DFT results

| compound | space group | case | theory | result |
|---|---|---|---|---|
| alpha-quartz O<sub>2</sub>Si | P3<sub>2</sub>21 | complex of a C dopant on an O site and a Ge dopant on a Si site, charge -1, spin 1/2, about C1 symmetry, nucleus: O with 1 Si at 1.60 Å and 1 Ge at 1.78 Å, 2.93 Å from the atom with the most spin | HSE06 | ¹⁷O A<sub>iso</sub> -2.92 MHz; anisotropic ¹⁷O hyperfine coupling constant b (A∥ = a + 2b) -2.38 MHz; ¹⁷O quadrupole coupling constant -5.37 MHz; quadrupole asymmetry parameter 0.39; local spin population from Voronoi analysis 0.011 electrons; p-projected spin magnetization within the atom's PAW sphere 0.009 electrons |
| wurtzite ZnO | P63mc | Se on O's site, charge +1, spin 1/2, about C1 symmetry, nucleus: O with 4 Zn at 1.95 to 1.99 Å, 3.29 Å from the atom with the most spin | PBEsol on HSE06 geometries | ¹⁷O A<sub>iso</sub> -4.00 MHz; anisotropic ¹⁷O hyperfine coupling constant b (A∥ = a + 2b) -4.96 MHz; ¹⁷O quadrupole coupling constant -0.92 MHz; local spin population from Voronoi analysis 0.032 electrons |